Computed values

Task: estimate the PBEsol result for YSc2BN4 (Pmmm).
Answer: lowest optical-branch frequency at the BZ center (negative for an imaginary mode) -591.1 cm-1

Q: What does r2SCAN give for NiAl3 (nickel trialuminide) (Pmmm) (+0.8% (001) biaxial strain)?
A: The lowest optical-branch frequency at the BZ center (negative for an imaginary mode) is 160.7 cm-1.

Q: What does r2SCAN give for MnFeCd (Pnma)?
A: The lowest optical-branch frequency at the BZ center (negative for an imaginary mode) is 58.86 cm-1.

Q: What does PET-OMat-S (machine-learned potential) give for Ti4Mn3Fe (P4/mmm)?
A: The lowest optical-branch frequency at the BZ center (negative for an imaginary mode) is 76.27 cm-1.

Task: estimate the rVV10 result for Pb2Sc2S3Po2 (P-3m1).
Answer: lowest optical-branch frequency at the BZ center (negative for an imaginary mode) 13.81 cm-1

Task: estimate the SevenNet-0 (machine-learned potential) result for MgCd2Zn6 (C2/m).
Answer: lowest optical-branch frequency at the BZ center (negative for an imaginary mode) 27.06 cm-1

Q: What does PBEsol give for WRu4 (I4/m)?
A: The lowest optical-branch frequency at the BZ center (negative for an imaginary mode) is 133.9 cm-1.

Task: estimate the PET-OMat-S (machine-learned potential) result for Co2Pd2Fe (I4mm).
Answer: lowest optical-branch frequency at the BZ center (negative for an imaginary mode) 91.37 cm-1

Task: estimate the PET-OMAD-S (machine-learned potential) result for Ga2B2N3As (R3m).
Answer: lowest optical-branch frequency at the BZ center (negative for an imaginary mode) 90.30 cm-1

Task: estimate the BEEF-vdW result for Cd3LaZr2 (P4/mmm).
Answer: lowest optical-branch frequency at the BZ center (negative for an imaginary mode) 59.87 cm-1

Q: What does GFN1-xTB (tight binding) give for In4GaBN6 (P3)?
A: The lowest optical-branch frequency at the BZ center (negative for an imaginary mode) is 83.69 cm-1.

Q: What does PBEsol give for Ru7In3 (C2/m)?
A: The lowest optical-branch frequency at the BZ center (negative for an imaginary mode) is -64.04 cm-1.